Computed values

[AM05] tetragonal Y2PS (space group P4/mmm) (remark: doubtful: it includes the strain energy of another functional's geometry): enthalpy of mixing ΔH_mix from the Fm-3m end members YS and YP = -59.41 meV/atom